DFT results

* RbC2N7O6 [P-1]: r2SCAN average Rb Bader charge 0.92 e, average C Bader charge 0.84 e, average N Bader charge -0.01 e, average O Bader charge -0.43 e
* Bi1 Ir1 P1 [P21/c, no. 14]: r2SCAN average Ir Bader charge -0.44 e, average Bi Bader charge 0.55 e, average P Bader charge -0.11 e
* Mg2Rh5PdB2 [P4/mbm]: r2SCAN average Mg Bader charge 1.63 e, average Rh Bader charge -0.61 e, average Pd Bader charge -0.30 e, average B Bader charge 0.06 e
* Ag1 Cu6 [Immm, no. 71]: r2SCAN average Cu Bader charge 0.02 e, average Ag Bader charge -0.12 e
* Cu1 Mo1 Pt4 [C2/m, no. 12]: r2SCAN average Mo Bader charge 1.12 e, average Pt Bader charge -0.39 e, average Cu Bader charge 0.43 e
* Bi1 Hf1 Te1 [R-3m, no. 166]: r²SCAN+rVV10 average Bi Bader charge -0.62 e, average Hf Bader charge 1.49 e, average Te Bader charge -0.87 e
* Ru2GaSn [P4/mmm]: r2SCAN average Ru Bader charge -0.64 e, average Ga Bader charge 0.55 e, average Sn Bader charge 0.72 e
* Ga1 Rh5 Sc6 [Immm, no. 71]: r2SCAN average Sc Bader charge 1.56 e, average Rh Bader charge -1.67 e, average Ga Bader charge -1.03 e
* At6 Pa1 Rb1 [C2/m, no. 12]: r²SCAN+rVV10 average Rb Bader charge 0.86 e, average Pa Bader charge 1.97 e, average At Bader charge -0.47 e
* LaBeThN3 [P21/m]: r2SCAN average La Bader charge 1.90 e, average Be Bader charge 1.69 e, average Th Bader charge 2.37 e, average N Bader charge -1.98 e
* Y2Pt2S7 [Fd-3m]: r2SCAN average Y Bader charge 2.05 e, average Pt Bader charge 0.55 e, average S Bader charge -0.74 e
* Bi2 I2 S1 Te1 [Pm, no. 6]: r²SCAN+rVV10 average Bi Bader charge 1.09 e, average Te Bader charge -0.42 e, average S Bader charge -0.85 e, average I Bader charge -0.46 e
* Mn4 Rh1 Ti5 [P4/mmm, no. 123]: r2SCAN average Ti Bader charge 1.18 e, average Mn Bader charge -1.12 e, average Rh Bader charge -1.46 e
* C15H13Cl2NO2 [P-1, no. 2]: r²SCAN+rVV10 average C Bader charge 0.19 e, average H Bader charge 0.09 e, average O Bader charge -1.20 e, average N Bader charge -1.26 e, average Cl Bader charge -0.24 e
* Li1 S2 Si1 [P2/m, no. 10]: r2SCAN average Li Bader charge 0.90 e, average Si Bader charge 1.98 e, average S Bader charge -1.44 e
* Ca1 Ge2 Pd2 [I4/mmm, no. 139]: r2SCAN average Ca Bader charge 1.45 e, average Pd Bader charge -0.60 e, average Ge Bader charge -0.13 e
* Co2 Ni1 [I41/amd, no. 141]: r2SCAN average Co Bader charge 0.09 e, average Ni Bader charge -0.19 e
* Al4 La2 Pd3 Sc1 [P-4m2, no. 115]: r2SCAN average La Bader charge 1.46 e, average Sc Bader charge 1.36 e, average Pd Bader charge -2.35 e, average Al Bader charge 0.69 e
* K1 O5 Pa1 V1 [C2/c, no. 15]: r2SCAN average K Bader charge 0.86 e, average Pa Bader charge 2.99 e, average V Bader charge 2.12 e, average O Bader charge -1.20 e
* ScNi4Sn [F-43m]: r2SCAN average Sc Bader charge 1.56 e, average Ni Bader charge -0.43 e, average Sn Bader charge 0.16 e
* Cr1 P1 V1 [Ima2, no. 46]: r2SCAN average V Bader charge 1.07 e, average Cr Bader charge 0.46 e, average P Bader charge -1.53 e
* Al4 Au1 Cu3 Sr2 [P-4m2, no. 115]: r2SCAN average Sr Bader charge 1.36 e, average Cu Bader charge -1.49 e, average Au Bader charge -2.12 e, average Al Bader charge 0.97 e
* Ag2 Bi2 Ca1 [Cmcm, no. 63]: r²SCAN+rVV10 average Ca Bader charge 1.37 e, average Ag Bader charge -0.17 e, average Bi Bader charge -0.51 e
* ordered Ca4As0.5P2.5 [I-4, no. 82]: r2SCAN average Ca Bader charge 1.40 e, average As Bader charge -1.78 e, average P Bader charge -1.89 e